Simulation summary

With r2SCAN molecular dynamics, we obtain for a recoiling O atom in InGaZnO4 (layered, Ga/Zn-ordered structure, axes b < a < c, bonded to 1 Ga and 3 In, 182-atom cell at 0 K, kicked along [-0.93 1 -0.13], 51° from pointing at a bonded neighbour, on a line that passes 0.7 Å from the O atom 3.3 Å ahead, one trajectory after a recoil of 20.6 eV) (remark: may be off, as a trajectory didn't conserve energy well) a potential energy relative to the perfect crystal at 2.85 fs of 0.83 eV, a potential energy relative to the perfect crystal at 4.28 fs of 1.76 eV, a potential energy relative to the perfect crystal at 5.73 fs of 2.90 eV, a potential energy relative to the perfect crystal at 8.73 fs of 5.15 eV, a potential energy relative to the perfect crystal at 12.78 fs of 7.22 eV and a potential energy relative to the perfect crystal at 19.1 fs of 10.96 eV.
With HSE06 on r2SCAN geometries, we obtain for the Sb primary knock-on atom (PKA) in Sb$_2$Te$_3$ (Bi2Te3-type, 6 Te nearest neighbours, 140 atoms, 0 K, lattice fixed at r2SCAN+rVV10, PKA launched about 3° off [10$\bar{1}$0], 42° away from a bonded neighbour, passing 2.1 Å from the Te atom lying 2.4 Å ahead, one run with an 9.95 eV PKA) (remark: not checked against measurements) a maximum potential energy along the trajectory relative to the perfect crystal of 7.10 eV.